r²SCAN+D3(BJ) predicts that TaTi2Se4Te2 (P3m1) (+1% biaxial strain in the (0001) plane) has an elastic strain energy of 2.231 meV/atom and a mean biaxial stress (tension positive) of 1.467 GPa. MACE-MPA-0 (machine-learned potential) gives Rh₂CoPtAl₄ (R3̄m, no. 166) (+2% biaxial strain in the (0001) plane) an elastic strain energy of 11.45 meV/atom and a mean biaxial stress (tension positive) of 6.663 GPa. DFT (r2SCAN) predicts that MgY₂Ni₉ (R3m, no. 160) (+0.75% biaxial strain in the (10-10) plane) (remark: doubtful) has an elastic strain energy of 1.151 meV/atom and a mean biaxial stress (tension positive) of 1.789 GPa. DFT (r2SCAN) predicts that CuHg₂AlSe₄ (Cm, no. 8) (+2% uniaxial strain along [001], other dimensions held) has an elastic strain energy of 1.028 meV/atom and a σ_uniaxial (tensile > 0) of 0.296 GPa. DFT (r2SCAN) predicts that beta-HgS (+3.6% uniaxial strain along [110], other dimensions held) has an elastic strain energy of 8.508 meV/atom and a σ_uniaxial (tensile > 0) of 2.931 GPa. PET-MAD-S 1.6 (machine-learned potential) gives MoCr₅AlGa (Pmm2, no. 25) (+2.4% biaxial strain in the (001) plane, other dimensions held) an elastic strain energy of 20.29 meV/atom and a mean biaxial stress (tension positive) of 10.33 GPa. MACE-MPA-0 (machine-learned potential) gives FeCoMn (Pnma, no. 62) (+2% uniaxial strain along [010]) an elastic strain energy of 3.771 meV/atom and a σ_uniaxial (tensile > 0) of 5.367 GPa. DFT (PBEsol) gives Zr₃Ru₂Pt (P4/mmm, no. 123) (+3% biaxial strain in the (001) plane) (remark: doubtful) an elastic strain energy of 16.93 meV/atom. DFT (r2SCAN) predicts that Pb₃SnSe₂Te₂ (P4/mmm, no. 123) (+1.5% uniaxial strain along [110]) has an elastic strain energy of 2.522 meV/atom and a σ_uniaxial (tensile > 0) of 1.679 GPa. DFT (LDA) gives an atomically thin sheet of ordered SnSe₀.₅Te₀.₅ (+1.2% biaxial strain in its plane) an elastic strain energy of 2.445 meV/atom and a mean in-plane 2D stress (positive = tensile) of 1.566 N/m. DFT (LDA) gives Zr2Co2Li (Immm) (-3% uniaxial strain along [010]) an elastic strain energy of 7.082 meV/atom and a σ_uniaxial (tensile > 0) of -4.848 GPa. MEAM (force field) gives Fe₃Co (Immm, no. 71) (+4.5% biaxial strain in the (010) plane) an elastic strain energy of 47.71 meV/atom and a mean biaxial stress (tension positive) of 13.16 GPa.